Task: estimate the r2SCAN result for Ca3LaSn2 in #26.
Answer: mean Ca Bader volume 17.1 Å^3, mean La Bader volume 30.2 Å^3 and mean Sn Bader volume 57.4 Å^3

Q: What does r2SCAN+U+rVV10 give for C12H24Cl2N4NiO18Sr2 in P-1?
A: The mean Cl Bader volume is 32.5 Å^3.

Q: What does r2SCAN+rVV10 give for C14H12ClIN2O3 in #2?
A: The mean C Bader volume is 9.4 Å^3, the mean H Bader volume is 5.6 Å^3, the mean O Bader volume is 17.2 Å^3, the mean N Bader volume is 13.6 Å^3, the mean I Bader volume is 46.8 Å^3 and the mean Cl Bader volume is 29.0 Å^3.

Task: estimate the r2SCAN+rVV10 result for Pu2H2Br3Cl in P3m1.
Answer: mean Pu Bader volume 19.2 Å^3, mean H Bader volume 7.1 Å^3, mean Br Bader volume 33.4 Å^3 and mean Cl Bader volume 29.1 Å^3

Q: What does r2SCAN give for LaNi2GaSn in #129?
A: The mean La Bader volume is 21.8 Å^3, the mean Ni Bader volume is 16.5 Å^3, the mean Ga Bader volume is 17.2 Å^3 and the mean Sn Bader volume is 22.7 Å^3.

Q: What does r2SCAN give for Cu4TiS4 in #121?
A: The mean Cu Bader volume is 13.6 Å^3, the mean Ti Bader volume is 9.3 Å^3 and the mean S Bader volume is 22.8 Å^3.

Task: estimate the r2SCAN+U result for Ca2MnGeO6 in P21/c.
Answer: mean Ca Bader volume 10.8 Å^3, mean Mn Bader volume 6.6 Å^3, mean Ge Bader volume 6.0 Å^3 and mean O Bader volume 11.6 Å^3

Task: estimate the r2SCAN result for K2PtF6 in P-3m1.
Answer: mean K Bader volume 18.3 Å^3, mean Pt Bader volume 12.2 Å^3 and mean F Bader volume 13.9 Å^3

Task: estimate the r2SCAN result for Rb3ZnH5 in #140.
Answer: mean Rb Bader volume 29.1 Å^3, mean Zn Bader volume 17.4 Å^3 and mean H Bader volume 14.7 Å^3

Q: What does r2SCAN give for Ti12NiGa3 in #47?
A: The mean Ti Bader volume is 13.5 Å^3, the mean Ni Bader volume is 21.8 Å^3 and the mean Ga Bader volume is 23.0 Å^3.

Task: estimate the r2SCAN result for K2CaPbF6 in #14.
Answer: mean K Bader volume 20.0 Å^3, mean Ca Bader volume 11.7 Å^3, mean Pb Bader volume 21.9 Å^3 and mean F Bader volume 17.8 Å^3

Task: estimate the r2SCAN result for Hf6BAs2 in #189.
Answer: mean Hf Bader volume 16.5 Å^3, mean B Bader volume 15.3 Å^3 and mean As Bader volume 23.3 Å^3

Q: What does r2SCAN+rVV10 give for CBr3F in #62?
A: The mean C Bader volume is 6.4 Å^3, the mean Br Bader volume is 35.2 Å^3 and the mean F Bader volume is 14.2 Å^3.

Q: What does r2SCAN give for Ca3IrC4 in #12?
A: The mean Ca Bader volume is 13.3 Å^3, the mean Ir Bader volume is 25.2 Å^3 and the mean C Bader volume is 16.0 Å^3.

Q: What does r2SCAN give for CsRbBiF6 in P-31c?
A: The mean Cs Bader volume is 38.1 Å^3, the mean Rb Bader volume is 27.1 Å^3, the mean Bi Bader volume is 14.9 Å^3 and the mean F Bader volume is 19.0 Å^3.

Task: estimate the r2SCAN+U result for Mg2Cr3O8 in P-1.
Answer: mean Mg Bader volume 5.0 Å^3, mean Cr Bader volume 6.8 Å^3 and mean O Bader volume 12.9 Å^3

Q: What does r2SCAN+rVV10 give for Ge3Te2Se in #156?
A: The mean Ge Bader volume is 20.2 Å^3, the mean Te Bader volume is 32.6 Å^3 and the mean Se Bader volume is 27.8 Å^3.

Q: What does r2SCAN give for Na2GeOS2 in #36?
A: The mean Na Bader volume is 9.7 Å^3, the mean Ge Bader volume is 10.9 Å^3, the mean O Bader volume is 16.9 Å^3 and the mean S Bader volume is 38.8 Å^3.

Task: estimate the r2SCAN result for Y4AgInO in #63.
Answer: mean Y Bader volume 18.1 Å^3, mean Ag Bader volume 39.8 Å^3, mean In Bader volume 43.4 Å^3 and mean O Bader volume 13.7 Å^3

Task: estimate the r2SCAN result for MoFe14Ge in #65.
Answer: mean Mo Bader volume 14.4 Å^3, mean Fe Bader volume 11.7 Å^3 and mean Ge Bader volume 14.9 Å^3

Q: What does r2SCAN+U give for Ba2ScNpO6 in #225?
A: The mean Ba Bader volume is 23.1 Å^3, the mean Sc Bader volume is 8.3 Å^3, the mean Np Bader volume is 14.3 Å^3 and the mean O Bader volume is 14.0 Å^3.

Q: What does r2SCAN give for YAgGa2Al2 in #164?
A: The mean Y Bader volume is 16.1 Å^3, the mean Ag Bader volume is 21.1 Å^3, the mean Ga Bader volume is 25.2 Å^3 and the mean Al Bader volume is 11.7 Å^3.

Q: What does r2SCAN give for Ba2ZnIn4Ga3 in #115?
A: The mean Ba Bader volume is 28.2 Å^3, the mean Zn Bader volume is 21.4 Å^3, the mean In Bader volume is 27.3 Å^3 and the mean Ga Bader volume is 24.4 Å^3.

Task: estimate the r2SCAN result for V8Ga41 in #148.
Answer: mean V Bader volume 11.0 Å^3 and mean Ga Bader volume 17.8 Å^3

Q: What does r2SCAN give for Pd2Si in #129?
A: The mean Pd Bader volume is 16.3 Å^3 and the mean Si Bader volume is 11.1 Å^3.

Q: What does r2SCAN give for Ca3Ga2 in #71?
A: The mean Ca Bader volume is 16.8 Å^3 and the mean Ga Bader volume is 42.5 Å^3.

Task: estimate the r2SCAN+U+rVV10 result for NaAg2CuCl5 in Cmc21.
Answer: mean Na Bader volume 9.0 Å^3, mean Ag Bader volume 21.0 Å^3, mean Cu Bader volume 13.4 Å^3 and mean Cl Bader volume 28.4 Å^3

Task: estimate the r2SCAN result for Yb4(AsO2)2(AsO3)(AsO4) in #1.
Answer: mean Yb Bader volume 14.1 Å^3, mean As Bader volume 15.3 Å^3 and mean O Bader volume 14.0 Å^3

Task: estimate the r2SCAN+rVV10 result for Na3Sr3AlSb4 in #186.
Answer: mean Na Bader volume 11.7 Å^3, mean Sr Bader volume 21.6 Å^3, mean Al Bader volume 10.4 Å^3 and mean Sb Bader volume 60.3 Å^3

Task: estimate the r2SCAN+rVV10 result for La4PSe3 in #139.
Answer: mean La Bader volume 23.1 Å^3, mean P Bader volume 33.2 Å^3 and mean Se Bader volume 32.6 Å^3

Task: estimate the r2SCAN result for Ta2C in #58.
Answer: mean Ta Bader volume 15.0 Å^3 and mean C Bader volume 11.3 Å^3

Q: What does r2SCAN give for Y3Au7Ge4 in #12?
A: The mean Y Bader volume is 15.6 Å^3, the mean Au Bader volume is 22.1 Å^3 and the mean Ge Bader volume is 17.9 Å^3.